LuFeNO (space group P4/mmm) by M06-SX => net magnetic moment 1.00 μB per atom
trigonal O₆RuSrTe (space group P312, No. 149), under 10 GPa pressure by hybrid DFT (HSE06) => net magnetic moment 0.22 μB per atom
tetragonal CrRuTaZr (space group P4mm, No. 99), cell parameters taken from TaNbCrRu by DFT (LDA) => net magnetic moment 0.08 μB per atom
monoclinic chromium tetrafluoride (CrF₄) (space group P2₁/c, No. 14) by PBEsol+SOC => net magnetic moment 0.40 μB per atom
Nb3Co2In3 (space group P-62m) by DFT (PBEsol) => net magnetic moment 0.23 μB per atom
tetragonal Co₃Ni₂Pt (space group P4/mmm, No. 123) by hybrid DFT (HSE06) (remark: doubtful: it relaxed to a cell whose proportions differ from the given one's by over 8%) => net magnetic moment 1.43 μB per atom
Heusler Co₂MnSb, under 6 GPa pressure by r2SCAN+SOC => net magnetic moment 1.50 μB per atom
tetragonal CoIr₁₀Ni (space group I4/mmm, No. 139) by PBEsol+SOC => net magnetic moment 0.17 μB per atom
monoclinic Gd₃Rb₂S₆Tl (space group C2/m, No. 12) by LDA+U => net magnetic moment 1.75 μB per atom
cubic Fr₂I₆Mn (space group Fm3̄m, No. 225) by PBEsol+U => net magnetic moment 0.35 μB per atom
Zr2VCr (space group R-3m), on the lattice of Zr2VMo by hybrid DFT (HSE06) => net magnetic moment 0.49 μB per atom
tetragonal FeMn₃Ni₂ (space group P4/mmm, No. 123), +3% (110) biaxial strain by BLYP (remark: doubtful: the cells may be in different spin or electronic states, so their differences needn't come from the stated change) => net magnetic moment 2.33 μB per atom
orthorhombic InLiMn₂Sn₂ (space group Imma, No. 74) by DFT (r2SCAN) (remark: doubtful: two programs disagree under PBEsol) => net magnetic moment 1.30 μB per atom
orthorhombic CoCuInNi (space group Pmmm, No. 47) by DFT (r2SCAN) => net magnetic moment 0.39 μB per atom
cubic Al₂RuTi (space group Fm3̄m, No. 225) by WC => net magnetic moment 0.11 μB per atom
Rh2MnAl (space group P4/mmm) by DFT (r2SCAN) => net magnetic moment 1.09 μB per atom
trigonal S₄Se₆Ti₂V₃ (space group P3m1, No. 156), cell parameters taken from Ti₂Sn₃S₄Se₆ by r2SCAN+rVV10 => net magnetic moment 0.21 μB per atom
Fe2IrZn (space group P4/mmm) by DFT (PBEsol) => net magnetic moment 1.47 μB per atom
tetragonal BaCoCu₂O₄ (space group P4/mmm, No. 123) by DFT (PBEsol) => net magnetic moment 0.22 μB per atom
tetragonal Fe₂Na₂OTe₂ (space group I4/mmm, No. 139), cell parameters taken from Na₂Fe₂OSe₂ by DFT (LDA) => net magnetic moment 0.89 μB per atom
orthorhombic In₂TiY₂ (space group Immm, No. 71), cell parameters taken from Y₂ScIn₂ by DFT (r2SCAN) => net magnetic moment 0.42 μB per atom
rhombohedral vanadium diselenide (VSe₂) (space group R3m, No. 160), under 4 GPa pressure by DFT (LDA) => net magnetic moment 0.07 μB per atom
orthorhombic CrCu₅ (space group Cmmm, No. 65) by DFT (PBEsol) (remark: not the ground state) => net magnetic moment 0.61 μB per atom
tetragonal CoFePt₂ (space group P4/mmm, No. 123) by DFT (PBEsol) => net magnetic moment 1.37 μB per atom
rhombohedral Cl₆MoNa (space group R3̄, No. 148), ε_[0001] = +3%, uniaxial by DFT (LDA) => net magnetic moment 0.13 μB per atom
tetragonal CaCoP₂Rh (space group I4̄m2, No. 119), +1.5% [110]/[001] shear strain by DFT (r2SCAN) => net magnetic moment 0.24 μB per atom
rhombohedral F₆IrZn (space group R3̄, No. 148) by DFT (LDA) => net magnetic moment 0.12 μB per atom
monoclinic CuO₆Sr₄Zn (space group C2/m, No. 12) by AM05 => net magnetic moment 0.08 μB per atom
MnPtCu2 (space group I4/mmm), +4.5% uniaxial strain along [110] by hybrid DFT (HSE06) => net magnetic moment 1.14 μB per atom
orthorhombic CoMnNi₄ (space group Pmm2, No. 25), under 5 GPa pressure by vdW-DF2 => net magnetic moment 1.12 μB per atom
cubic F₆HfMn (space group Fm3̄m, No. 225) by hybrid DFT (HSE06) => net magnetic moment 0.62 μB per atom
trigonal FRuSe (space group P3m1, No. 156) by DFT (PBEsol) (remark: doubtful: the run may have ended in a false, metastable or unconverged electronic or spin state) => net magnetic moment 0.00 μB per atom